Computed values

Within r2SCAN+rVV10, the reaction O-H* + RuO4 → O-RuO3(OH)* on dried a-SiO$_2$ substrate with strained Si exposed at the surface and free OH at 1.4 groups/nm² (1.45 nm² supercell) (remark: this method missed its lab check on barriers; one patch of a glass that a learned potential made; the slab has a lower form) is found to have a transition-state energy relative to the adsorbed state of 1.49 eV and an apparent barrier (transition state vs. separated reactants) of 0.61 eV.